DFT results

C on Si's site near the interface of nitrided SiO2 on 4H-SiC(11-20), in 4H-SiC, 3.7 Å from interface 2, site coordinated by 4 C
functional: HSE06
remark: one site in one model; this method missed its lab check
effective correlation energy U (charge 0): 3.40 eV
effective correlation energy U (charge -1): 0.06 eV

N on O's site in amorphous InGaZnO4 of low density (5.24 g/cm³), at an O site originally bonded to Ga at 1.81 Å, Ga at 1.86 Å, Zn at 2.00 Å
functional: DD-PBE0
remark: a learned potential made the glass; not checked against measurements, and a related check on crystals missed; a single hole may be bound too weakly; one site in one model; includes a lasting rearrangement of the glass
effective correlation energy U: 1.54 eV